Compound, Space group, Case, Functional, Result
Ti3TaC2N2, R-3m, -, PET-OMAD-S (machine-learned potential), cell volume per atom 9.9 Å3/atom
AlAs2In2P, P3m1, -, HSE06, ΔHf -0.42 eV per atom
Br4Cs2F2Ti, C2/m, -, PET-MAD-S 1.6 (machine-learned potential), ΔHf -2.44 eV per atom
Al4AsB3N8, P3m1, -, rev-vdW-DF2, theoretical electronic band gap 0.47 eV
C2CuN3, Pnma, under biaxial strain of +2% in the (001) plane, r2SCAN, CBM effective mass 0.58 m0
C7H8N4Se, P21, -, rVV10, cell volume per atom 10.3 Å3/atom
AgLuSeTe, P2/m, -, SCAN+rVV10, hole conductivity effective mass (directional harmonic mean) 0.198 m0
Cs3FO4Se, I4/mcm, -, SevenNet-0 (machine-learned potential), elastic modulus C44 12.20 GPa; VRH Poisson's ratio 0.291; longitudinal sound speed in the polycrystalline material 2.749 km s⁻¹; polycrystalline shear wave velocity 1.492 km s⁻¹; θD^el 172.6 K